Computed values

Within r2SCAN ΔSCF on r2SCAN+rVV10 geometries, a C atom (bonded to 3 H and Si; C-Si 1.85 Å) of intact adsorbed SiMe2(NMe2)2 on bare α-Al2O3(0001) (coverage 0.73 per nm²) (remark: not checked against measurements; at best metastable, as a reacted form is lower) is found to have a core-level C 1s binding-energy shift (relative to C bonded to 3 H and Si in gaseous SiMe2(NMe2)2) of 0.02 eV, an initial-state part of the C 1s shift (relative to C bonded to 3 H and Si in gaseous SiMe2(NMe2)2) of 0.94 eV and a final-state (screening) part of the C 1s shift (relative to C bonded to 3 H and Si in gaseous SiMe2(NMe2)2) of -0.92 eV.
Within HSE06 ΔSCF on r2SCAN geometries, substitutional Hf (HfC) in cubic diamond (carbon) (charge 0, atom: C with 3 C at 1.47 to 1.54 Å and 1 Hf at 1.89 Å, 1.9 Å from the defect) (remark: such values missed their lab check) is found to have a core-level C 1s binding-energy shift (relative to the perfect crystal) of -2.29 eV.
Within PBEsol ΔSCF on r2SCAN+rVV10 geometries, a C atom (bonded to H and 2 C, and to N of the surface) of intact adsorbed RuCp2 on bare β-Si3N4(0001) (coverage 0.67 per nm²) (remark: not checked against measurements; the surface is metastable, as it has a lower form; partly dissociated, with a bond stretched by over 18%) is found to have a core-level C 1s binding-energy shift (relative to C bonded to H, 2 C and Ru in gaseous RuCp2) of 1.34 eV.
Within PBEsol ΔSCF on r2SCAN+rVV10 geometries, a C atom (in C13H17HfO; bonded to H, 2 C and Hf; one of 6 alike) of reacted Hf(MeCp)2Me(OMe) (split into C13H17HfO (on Ru) and CH3 (on Ru)) on bare Ru(0001) (coverage 0.63 per nm²) (remark: not checked against measurements; other products may be lower; a charge-transfer final state, so the main line may lie higher) is found to have a core-level C 1s binding-energy shift (relative to C bonded to H, 2 C and Hf in gaseous Hf(MeCp)2Me(OMe), 1.41, 1.42 and 2.49 Å from its heavy neighbours, after adding the adsorbate-free surface's work function) of -0.18 eV.
A C atom (bonded to 3 H and C; one of 3 alike) of intact adsorbed NEt3 on bare TiN(100) surface (θ = 0.86 nm⁻²) was studied in RPBE ΔSCF on r2SCAN+rVV10 geometries (remark: not checked against measurements; the hole is probably overscreened in this small cell), where its core-level C 1s binding-energy shift (relative to C bonded to 3 H and C in gaseous NEt3, after adding the adsorbate-free surface's work function) equals -1.48 eV.
A C atom (in C6H15O3Si; bonded to 3 H and C; one of 3 alike) of the adsorbed product of the step O-H* + Si(OEt)4 → O-Si(OEt)3* + EtOH on am-InGaZnO4 with a surface OH concentration of 6.9 per nm² (θ = 0.86 nm⁻²) was studied in HSE06 ΔSCF on r2SCAN+rVV10 geometries (remark: not checked against measurements; one small patch, and a learned potential made the glass; the surface is metastable, as it has a lower form; the product may have lower forms), where its core-level C 1s binding-energy shift (relative to C bonded to 3 H and C in gaseous Si(OEt)4) equals -0.68 eV.
A C atom (in C6H18N3Zr; bonded to 3 H and N; one of 6 alike) of reacted Zr(NMe2)4 (split into C6H18N3Zr (on Hf and O) and C2H7N (with H from the slab, with no bond to the surface)) on hydroxylated monoclinic HfO2 (-111) facet with 2.3 terminal OH and 2.3 μ-OH groups per nm² (θ = 0.76 nm⁻²) was studied in PBEsol ΔSCF on r2SCAN+rVV10 geometries (remark: not checked against measurements; other products may be lower), where its core-level C 1s binding-energy shift (relative to C bonded to 3 H and N in gaseous Zr(NMe2)4) equals -0.10 eV.
A C atom (bonded to 3 H and Si; one of 2 alike) of intact adsorbed SiMe2(NMe2)2 on pristine copper (111) substrate (θ = 1.14 nm⁻²) was studied in PBEsol ΔSCF on r2SCAN+rVV10 geometries (remark: not checked against measurements; the hole is probably overscreened in this small cell), where its core-level C 1s binding-energy shift (relative to C bonded to 3 H and Si in gaseous SiMe2(NMe2)2, after adding the adsorbate-free surface's work function) equals -0.05 eV.
A C atom (in C10H24MoN3; bonded to N and 3 C; one of 2 alike) of the adsorbed product of the step Si-H* + Mo(NtBu)2(NMe2)2 → Si-Mo(NtBu)2(NMe2)* + HNMe2 on Si(100)-(2×1), with one H on each dimer atom (coverage 0.85 per nm²) was studied in r2SCAN ΔSCF on r2SCAN+rVV10 geometries (remark: not checked against measurements; the product may have lower forms), where its core-level C 1s binding-energy shift (relative to C bonded to N and 3 C in gaseous Mo(NtBu)2(NMe2)2) equals -0.27 eV, its initial-state part of the C 1s shift (relative to C bonded to N and 3 C in gaseous Mo(NtBu)2(NMe2)2) equals 0.81 eV and its final-state (screening) part of the C 1s shift (relative to C bonded to N and 3 C in gaseous Mo(NtBu)2(NMe2)2) equals -1.08 eV.
A C atom (bonded to H, O and C) of intact adsorbed MeCHO on dehydrated a-SiO2 (strained, exposed Si sites, 1.4 free OH nm⁻²) (θ = 0.69 nm⁻²) was studied in r2SCAN ΔSCF on r2SCAN+rVV10 geometries (remark: not checked against measurements; one small patch, and a learned potential made the glass; the surface is metastable, as it has a lower form; at best metastable, as a reacted form is lower; less sure, as electrons probably drifted into a level that the hole pulls down), where its core-level C 1s binding-energy shift (relative to C bonded to H, O and C in gaseous MeCHO) equals 0.62 eV and its final-state (screening) part of the C 1s shift (relative to C bonded to H, O and C in gaseous MeCHO) equals -2.24 eV.
Within PBEsol ΔSCF on r2SCAN+rVV10 geometries, a C atom (in C6H6N; bonded to H and 2 C, and to 2 W of the surface) of the adsorbed product of the step aniline → NHPh* + H* (aniline dissociates at a bond to H) on pristine tungsten (110) substrate (θ = 0.88 nm⁻²) (remark: not checked against measurements; the product may have lower forms) is found to have a core-level C 1s binding-energy shift (relative to C bonded to H and 2 C in gaseous aniline, 1.39 and 1.40 Å from its heavy neighbours, after adding the adsorbate-free surface's work function) of -0.44 eV.
A C atom (in C2H6Al; bonded to 3 H and Al, and to Mo of the surface) of reacted AlMe2Cl (split into C2H6Al (on Mo) and Cl (on Mo)) on pristine molybdenum (110) substrate (θ = 0.89 nm⁻²) was studied in r2SCAN ΔSCF on r2SCAN+rVV10 geometries (remark: not checked against measurements; other products may be lower), where its core-level C 1s binding-energy shift (relative to C bonded to 3 H and Al in gaseous AlMe2Cl, after adding the adsorbate-free surface's work function) equals -1.89 eV, its initial-state part of the C 1s shift (relative to C bonded to 3 H and Al in gaseous AlMe2Cl, after adding the adsorbate-free surface's work function) equals 1.15 eV and its final-state (screening) part of the C 1s shift (relative to C bonded to 3 H and Al in gaseous AlMe2Cl, after adding the adsorbate-free surface's work function) equals -3.04 eV.
Within RPBE ΔSCF on r2SCAN+rVV10 geometries, a C atom (bonded to 3 H and Pt; 4.3 Å above the adsorbate-free surface's top heavy atom; one of 2 alike) of intact adsorbed Pt(MeCp)Me3 on (111) surface of iridium with 25% of its fcc hollows occupied by oxygen in a 2×2 superstructure (θ = 0.98 nm⁻²) (remark: not checked against measurements; a charge-transfer final state, so the main line may lie higher) is found to have a core-level C 1s binding-energy shift (relative to C bonded to 3 H and Pt in gaseous Pt(MeCp)Me3, after adding the adsorbate-free surface's work function) of 0.30 eV.
Within HSE06 ΔSCF on r2SCAN+rVV10 geometries, a C atom (bonded to O and 2 C, and to Ge of the surface) of intact adsorbed hexafluoroacetylacetone (enol) on Si0.5Ge0.5(100)-p(2×2) (clean, asymmetric-dimer model) (θ = 0.82 nm⁻²) (remark: not checked against measurements; one random arrangement of the alloy) is found to have a core-level C 1s binding-energy shift (relative to C bonded to O and 2 C in gaseous Hhfac, 1.31, 1.36 and 1.52 Å from its heavy neighbours) of -3.14 eV.
A C atom (bonded to H, 2 C and Ru; one of 5 alike) of intact adsorbed RuCp2 on bare AlN(10-10) surface (θ = 1.08 nm⁻²) was studied in PBEsol ΔSCF on r2SCAN+rVV10 geometries (remark: not checked against measurements; partly dissociated, with a bond stretched by over 18%), where its core-level C 1s binding-energy shift (relative to C bonded to H, 2 C and Ru in gaseous RuCp2) equals 0.55 eV.
Within PBEsol ΔSCF on r2SCAN+rVV10 geometries, a C atom (bonded to 3 H and C; C-C 1.48 Å) of intact adsorbed acetylacetone (enol) on CoSi2(111) without adsorbates, its outer trilayer consisting of one Co plane between two Si planes (θ = 0.91 nm⁻²) (remark: not checked against measurements) is found to have a core-level C 1s binding-energy shift (relative to C bonded to 3 H and C in gaseous Hacac, 1.49 Å from its heavy neighbour, after adding the adsorbate-free surface's work function) of -0.86 eV.
Within PBEsol ΔSCF on r2SCAN geometries, C on O's site next to Mg on Zr's site in monoclinic ZrO2 (space group P21/c) (charge +2, on the O site with 3 Zr at 2.05 to 2.16 Å, atom: C with 2 O at 1.31 to 1.34 Å, 1 Mg at 2.35 Å and 2 Zr at 2.43 to 2.65 Å, part of the defect) (remark: such values missed their lab check; less sure, as charge may have moved towards the hole) is found to have a core-level C 1s binding-energy shift (relative to interstitial C at charge +4) of -3.34 eV.
A C atom (bonded to 2 H and 2 C) of intact adsorbed EtCOOH on bare NiAl(110) (coverage 1.08 per nm²) was studied in RPBE ΔSCF on r2SCAN+rVV10 geometries (remark: not checked against measurements; the hole is probably overscreened in this small cell; a charge-transfer final state, so the main line may lie higher), where its core-level C 1s binding-energy shift (relative to C bonded to 2 H and 2 C in gaseous EtCOOH, after adding the adsorbate-free surface's work function) equals -0.37 eV.
A C atom (bonded to H and 2 O) of intact adsorbed HCOOH on bare TiO2 anatase (101) surface (θ = 0.86 nm⁻²) was studied in PBEsol ΔSCF on r2SCAN+rVV10 geometries (remark: not checked against measurements; less sure, as electrons probably drifted into a level that the hole pulls down), where its core-level C 1s binding-energy shift (relative to C bonded to H and 2 O in gaseous HCOOH) equals -0.92 eV.
A C atom (bonded to O and 2 C, and to Rh of the surface) of intact adsorbed acetone on bare Rh(111) (coverage 1.01 per nm²) was studied in PBEsol ΔSCF on r2SCAN+rVV10 geometries (remark: not checked against measurements), where its core-level C 1s binding-energy shift (relative to C bonded to O and 2 C in gaseous acetone, after adding the adsorbate-free surface's work function) equals -3.42 eV.
Within r2SCAN ΔSCF on r2SCAN+rVV10 geometries, a C atom (bonded to 2 C and F; one of 2 alike) of intact adsorbed hexafluorobutadiene on clean NiSi(010) surface (indexed in Pnma with b as the shortest axis) (θ = 0.89 nm⁻²) (remark: not checked against measurements; the thin slab distorts; the surface is metastable, as it has a lower form; at best metastable, as a reacted form is lower) is found to have a core-level C 1s binding-energy shift (relative to C bonded to 2 C and F in gaseous C4F6, after adding the adsorbate-free surface's work function) of -2.94 eV, an initial-state part of the C 1s shift (relative to C bonded to 2 C and F in gaseous C4F6, after adding the adsorbate-free surface's work function) of -0.24 eV and a final-state (screening) part of the C 1s shift (relative to C bonded to 2 C and F in gaseous C4F6, after adding the adsorbate-free surface's work function) of -2.70 eV.
Within RPBE ΔSCF on r2SCAN+rVV10 geometries, a C atom (bonded to 3 H and C; one of 3 alike) of intact adsorbed (2,4-dimethylpentadienyl)(ethylcyclopentadienyl)ruthenium on bare RuAl(110) surface (θ = 1.00 nm⁻²) (remark: not checked against measurements; partly dissociated, with a bond stretched by over 18%) is found to have a core-level C 1s binding-energy shift (relative to C bonded to 3 H and C in gaseous Ru(EtCp)(dmpd), 1.51 Å from its heavy neighbour, after adding the adsorbate-free surface's work function) of -0.67 eV.
Within PBEsol ΔSCF on r2SCAN geometries, a Si vacancy defect paired with N substituting for C (VSi–NC) in 4H-silicon carbide (4H polytype, charge -3, on the Si site with 4 C at 1.88 to 1.89 Å and the C site with 4 Si at 1.88 to 1.90 Å, atom: C with 3 Si at 1.77 to 1.78 Å, 2.1 Å from the defect) (remark: such values missed their lab check) is found to have a core-level C 1s binding-energy shift (relative to the same site in the perfect crystal) of -2.87 eV and a core-level C 1s binding-energy shift (relative to the mean over C's sites in the perfect crystal) of -2.89 eV.
A C atom (in C2H5; bonded to 2 H and C, and to Ga of the surface) of reacted ZnEt2 (split into C2H5Zn (on As) and C2H5 (on Ga)) on bare GaAs(110) (coverage 0.74 per nm²) was studied in HSE06 ΔSCF on r2SCAN+rVV10 geometries (remark: not checked against measurements; other products may be lower), where its core-level C 1s binding-energy shift (relative to C bonded to 2 H, C and Zn in gaseous ZnEt2) equals -1.36 eV.